First-principles data

- Fe2CoSi (I4/mmm): RPA@PBEsol (remark: doubtful: it includes the strain energy of another functional's geometry) E_mix (ref. Fe3Si and Co3Si, both Fm-3m) 57.79 meV per atom